Calculated properties

## bare amorphous InGaZnO4, surface Ga atom (bonded to 4 O; 1.2 Å below the surface's top heavy atom; one of 4 alike)
r²SCAN ΔSCF on r²SCAN+rVV10 geometries results
remark: its lab check passed, but had no case like this; one small patch, and a learned potential made the glass
gallium 2p3/2 core-electron binding energy shift (ΔCEBE) from the same level in the substrate: 0.16 eV
initial-state Ga 2p3/2 chemical shift referenced to the substrate signal: -0.13 eV
final-state contribution to the Ga 2p3/2 core-level shift relative to the substrate peak: 0.29 eV

## β-Si₃N₄(0001) slab terminated by 6.0 NH₂ and 6.0 NH per square nanometer of surface, Ga atom (in C2H7GaN; bonded to N and C, and to 2 N of the surface) of the adsorbed product of the step N-GaEt2* + NH3 → N-GaEt(NH2)* + C2H6 (earlier: GaEt3 binds at N-H and loses Et as C2H6), coverage 0.67 per nm²
PBEsol ΔSCF on r²SCAN+rVV10 geometries results
remark: not checked against measurements; the product may have lower forms
core-level Ga 2p3/2 binding-energy shift (relative to Ga bonded to 3 C in gaseous GaEt3): -2.12 eV

## gaseous tris(tert-butyl)gallium (Ga(tBu)3), Ga atom (bonded to 3 C), isolated molecule
PBEsol ΔSCF on r²SCAN+rVV10 geometries results
remark: its lab check passed, but lacked some of these elements
shift in gallium 2p3/2 core-electron binding energy (ΔCEBE) from Ga bonded to 3 C in the free Ga(CH₃)₃ molecule: -0.70 eV

## bare GaN(10-10), surface Ga atom (bonded to 3 N, and to Br of the adsorbate; 0.1 Å above the adsorbate-free surface's top heavy atom) beside reacted HBr (split into Br (on Ga) and H (on N)), coverage 1.01 per nm²
PBEsol ΔSCF on r²SCAN+rVV10 geometries results
remark: its lab check passed, but had no case like this; other products may be lower
gallium 2p3/2 core-electron binding energy shift (ΔCEBE) from the same level in the substrate: 0.55 eV